Calculated properties

crystal; space group; system; expt.; theory; remark; result
MgAlCrO4 spinel; No. 74; -; -; r2SCAN; -; formation energy -2.94 eV per atom
LaCuAl6; No. 123; -; -; r2SCAN; -; formation energy -0.32 eV per atom
MgCu2Ga3; No. 123; -; -; r2SCAN; -; "density 6.18 g/cm³; energy above competing phases 152 meV/atom; cohesive energy 3.02 eV/atom; states at Fermi level 0.30 per eV per atom"
CaCd2As2; P-3m1; -; density 5.74 g/cm³ (CaAl2Si2 type, X-ray density, X-ray diffraction); r2SCAN; -; "density 5.70 g/cm³; energy above competing phases -85 meV/atom; cohesive energy 2.74 eV/atom"
HfTi3C4; Cmmm; (021) surface; -; r2SCAN; -; work function 4.43 eV
BaCdGa3; No. 119; -; -; r2SCAN; -; magnetic moment 0.00 μB per atom
NiIn4Sn4; No. 65; -; -; r2SCAN+rVV10; -; magnetic moment 0.00 μB per atom
La3Ge2Cl; Immm; -; -; r2SCAN; -; "density 5.56 g/cm³; energy above competing phases -15 meV/atom; cohesive energy 4.89 eV/atom; states at Fermi level 0.18 per eV per atom"
Zr2InC MAX phase; -; -; -; r2SCAN; -; "resistivity at 300 K of a square wire 8 nm wide in r2SCAN, with any correction for spin-orbit coupling 22.0 μΩ cm; Drude lifetime of the electrons at 300 K in r2SCAN, with any correction for spin-orbit coupling 21.3 fs; phonon-limited resistivity at 77 K by Ziman's formula in r2SCAN, with any correction for spin-orbit coupling 2.12 μΩ cm; plasma energy in r2SCAN 3.84 eV; rise of the phonon-limited resistivity with temperature at 300 K in r2SCAN, with any correction for spin-orbit coupling 0.392 % per K; ratio of the highest to the lowest resistivity by direction in r2SCAN, with any correction for spin-orbit coupling 5.57"
PdAgTl; No. 194; -; -; r2SCAN+rVV10, from the Fermi surface; -; mean plasma frequency 7.43 eV
Be2Sn2As3P; No. 5; -; -; PBEsol, with HSE06's band energies; -; "size of the Seebeck coefficient with 10¹⁸ holes per cm³, by that model 310 μV/K; holes' density-of-states mass on HSE06's bands 0.31 mₑ; weighted electron mobility, the mobility times the density-of-states mass to the power 3/2 190 cm²/(V s); weighted hole mobility, the mobility times the density-of-states mass to the power 3/2 150 cm²/(V s); ambipolar mobility 466 cm²/(V s)"
NaCl-type ScBi; -; -; -; r2SCAN+rVV10; -; "density 7.87 g/cm³; energy above competing phases 6 meV/atom; cohesive energy 4.22 eV/atom; states at Fermi level 0.15 per eV per atom"
Mg3ZnSe4; No. 215; -; -; an independent-particle absorption spectrum (r2SCAN+rVV10, shifted to HSE06's gap); -; "photon energy at which absorption reaches 1 per μm 3.27 eV; long-wave birefringence by independent particles 0.000; spread of the onset of absorption between polarisations 0.00 eV; long-wave refractive index by independent particles 2.17; electronic permittivity by independent particles 4.73; calculated height of the onset of absorption above the band gap 0.02 eV"
Ca7LaN3; No. 156; -; -; optB86b-vdW; -; "density 2.68 g/cm³; energy above competing phases 40 meV/atom; states at Fermi level 0.47 per eV per atom"
PrFe4B4; No. 86; -; -; r2SCAN+DMFT at 600 K with a fixed double counting; 4f levels left out; "daylight transmittance of a metal's 10 nm film by DMFT 25 %; paramagnet's gap in DMFT's optics 0.0 eV; weight of the conductivity under 0.5 eV by DMFT, as a share of the bands' 102 %; absorption coefficient at 5000 nm by DMFT 13.7 per μm; reflectance at 5000 nm by DMFT 70 %; solar absorptance of a flat surface by DMFT 45.6 %"
Zn3BeTe4; No. 215; -; -; HSEsol; -; static dielectric constant 9.5
Ba3TaAs3O; No. 62; temperature: 300; -; PBEsol; -; lattice thermal conductivity along c at 300 K by the Boltzmann equation in PBEsol 1.18 W/(m K)
BiMgO3; No. 146; wavelength: 430, thickness: 2000, diameter: 80, bias: 5, gap: HSE06, bands: semilocal; -; AMSET (on r2SCAN's bands); -; "mobility of electrons in the photodiode 12.5 cm²/(V s); mobility of holes in the photodiode 5.6 cm²/(V s)"
Hf3ZrN4; No. 166; spin-orbit: if heavy; -; Ziman's formula (on r2SCAN's electron-phonon coupling, with PBEsol's spin-orbit correction); -; rise of the phonon-limited resistivity with temperature at 300 K in r2SCAN, with any correction for spin-orbit coupling 0.406 % per K
CsSbS2; P21/c; -; -; r2SCAN's bands fitted to HSE06's (with spin-orbit coupling); -; band gap of the bands used, in HSE06 with spin-orbit coupling 2.59 eV
SnS2; No. 14; -; -; a photodiode's simulation (drift-diffusion, with HSE06's gap and AMSET on r2SCAN's bands); -; "photodiode bandwidth 2.14 GHz; bandwidth-efficiency product 2.14 GHz; saturation current density 108.4 A/cm²; quantum efficiency at 355 nm 100 %"
Ba3Ru2O9; No. 166; -; -; r2SCAN; -; formation energy -2.02 eV per atom
Al3AsSe3; No. 8; temperature: 300, grain: 1; -; Boltzmann equation in r2SCAN; -; "mean lattice thermal conductivity at 300 K by the Boltzmann equation in r2SCAN 11.40 W/(m K); lattice thermal conductivity in its worst direction at 300 K by the Boltzmann equation in r2SCAN 7.49 W/(m K); ratio of the best direction's lattice thermal conductivity to the worst's at 300 K by the Boltzmann equation in r2SCAN 2.28; mean width of the phonons, as a share of their frequency, at 300 K by the Boltzmann equation in r2SCAN 0.68 %; share of the lattice thermal conductivity that is tunnelling between modes at 300 K by the Boltzmann equation in r2SCAN 0.45 %; mean lattice thermal conductivity in grains of 1 nm at 300 K by the Boltzmann equation in r2SCAN 0.535 W/(m K)"
(213)-oriented scheelite-type AgTcO4 surface; -; -; -; r2SCAN; -; surface energy 0.29 J/m²